DFT results

orthorhombic VSe2 (No. 64), isolated sheet, 2 ML by v2-sregTM -> ionisation energy 5.54 eV
hexagonal Ta5CN4 (No. 187), substitutional B on the N site (B_N) (site 2 of 2), sublattice concentration 1/16 by rev-vdW-DF2 (remark: doubtful: it includes the strain energy of another functional's geometry) -> substitutional energy 3.48 eV
tetragonal Mg4Ag4Bi3Sb (No. 107) by DFT-PBEsol -> volume per atom 22.7 Å3/atom
tetragonal Y5RhPd4(110) (No. 123), t_film = 9.8 Å by DFT (r2SCAN) -> DOS within ~0.2 eV of EF 0.592 states/eV per atom
MgAgInSe3 (Cm) by hybrid DFT (HSE06) -> computed bandgap 1.21 eV
Sn2Te2Se (R-3m), sheet, 1 layer by rVV10 -> electron work function 5.08 eV
Pt2Ge (I4/mmm), Al substituting for Ge, 1 in 8 by DFT-PBEsol -> DOS within ~0.4 eV of EF 0.287 states/eV per atom
rhombohedral NaScS2(11-20) (No. 166), t_film = 3.7 Å by DFT-PBEsol -> ionisation energy 5.86 eV